Within r2SCAN, amorphous Al2O3-ZrO2-HfO2-SiO2 (molar ratio 43.9:31.7:15.8:8.6) (remark: a learned potential made the glass) is found to have a static relative permittivity of 12.378. amorphous Si43N31H26 at 2.597 g/cm³ was studied in r2SCAN (remark: a learned potential made the glass), where its static relative permittivity equals 9.742.